Calculated properties

Ga2O3 (space group Pbcn), uniaxially strained by +1% along [001] by HSE => longest distance from O to its first shell of neighbours 2.115 Å, mean transverse strain -0.280 %